DFT results

- BaGeO [No. 166]: r2SCAN meta-GGA density of states within about 0.2 eV of the Fermi level 0.413 states/eV per atom
- GeSi6C [No. 156], at the lattice parameters of SnSi6C: HSE06 hybrid DFT density of states within about 0.2 eV of the Fermi level 0.030 states/eV per atom
- Sn2Ni2ScLa [No. 164]: HISS density of states within about 0.2 eV of the Fermi level 0.296 states/eV per atom, shear modulus (Hill average) 52.23 GPa, Young's modulus (Hill average) 132.5 GPa, elastic constant C11 189.2 GPa, elastic constant C12 85.46 GPa, elastic constant C13 45.52 GPa
- Al2Zn2La [No. 139]: DFT-LDA density of states within about 0.2 eV of the Fermi level 0.279 states/eV per atom